Calculated properties

According to MACE-MPA-0 (machine-learned potential), CaSr$_2$BaSb$_2$O (No. 107) has a bulk modulus of 35 GPa.